First-principles data

1. bare InP(110), Hf atom (bonded to 4 Cl, and to P of the surface) of intact adsorbed HfCl4, coverage 0.68 per nm²: r2SCAN ΔSCF on r2SCAN+rVV10 geometries (remark: not checked against measurements; less sure for a transition metal in a compound) Hf 4f7/2 binding-energy shift excluding final-state relaxation, relative to Hf coordinated to 4 Cl in gaseous HfCl4 -0.29 eV
2. Ge(100)-p(2×2) (clean, buckled dimers), Hf atom (in Cl3Hf; bonded to 3 Cl, and to 2 Ge of the surface) of the adsorbed product of the step HfCl4 → HfCl3* + Cl*, coverage 0.78 per nm²: r2SCAN ΔSCF on r2SCAN+rVV10 geometries (remark: not checked against measurements; the product may have lower forms; less sure for a transition metal in a compound) Hf 4f7/2 binding-energy shift excluding final-state relaxation, relative to Hf coordinated to 4 Cl in gaseous HfCl4 -0.23 eV
3. β-Si3N4(0001) slab terminated by 6.0 NH2 and 6.0 NH per square nanometer of surface, Hf atom (bonded to 4 Br, and to N of the surface) of intact adsorbed HfBr4, coverage 0.67 per nm²: r2SCAN ΔSCF on r2SCAN+rVV10 geometries (remark: not checked against measurements; less sure for a transition metal in a compound) Hf 4f7/2 binding-energy shift excluding final-state relaxation, relative to Hf coordinated to 4 Br in gaseous HfBr4 -1.51 eV
4. Si(110), with one H on each top Si atom, Hf atom (in Cl3Hf; bonded to 3 Cl, and to Si of the surface) of the adsorbed product of the step Si-H* + HfCl4 → Si-HfCl3* + HCl, coverage 0.80 per nm²: r2SCAN ΔSCF on r2SCAN+rVV10 geometries (remark: not checked against measurements; the product may have lower forms; less sure for a transition metal in a compound) Hf 4f7/2 binding-energy shift excluding final-state relaxation, relative to Hf coordinated to 4 Cl in gaseous HfCl4 -0.42 eV
5. α-cristobalite SiO2(101) with 4.9 single silanols per nm², Hf atom (in C6H20HfLaN3O2; bonded to O and 3 N) of the adsorbed product of the step La-O-H* + Hf(NMe2)4 → La-O-Hf(NMe2)3* + HNMe2 (earlier: LaCp3 binds at O-H and loses Cp as CpH, then H2O replaces the grafted group's Cp with OH, releasing CpH (twice)), coverage 0.61 per nm²: r2SCAN ΔSCF on r2SCAN+rVV10 geometries (remark: not checked against measurements; the product may have lower forms; less sure for a transition metal in a compound) initial-state part of the Hf 4f7/2 shift (relative to Hf bonded to 4 N in gaseous Hf(NMe2)4) 0.81 eV
6. clean GaAs(110) slab, Hf atom (bonded to 4 Cl, and to 2 As and Ga of the surface) of intact adsorbed HfCl4, coverage 0.74 per nm²: r2SCAN ΔSCF on r2SCAN+rVV10 geometries (remark: not checked against measurements; less sure for a transition metal in a compound) Hf 4f7/2 binding-energy shift excluding final-state relaxation, relative to Hf coordinated to 4 Cl in gaseous HfCl4 -0.05 eV
7. fluorinated wurtzite ZnO(10-10), with 11.9 F per nm², Hf atom (in Cl3Hf; bonded to 3 Cl, and to 2 F and O of the surface) of reacted HfCl4 (split into Cl3Hf (on F, O and Zn) and Cl (on Zn)), coverage 0.75 per nm²: r2SCAN ΔSCF on r2SCAN+rVV10 geometries (remark: not checked against measurements; the surface is metastable, as it has a lower form; other products may be lower; less sure for a transition metal in a compound) Hf 4f7/2 binding-energy shift excluding final-state relaxation, relative to Hf coordinated to 4 Cl in gaseous HfCl4 0.89 eV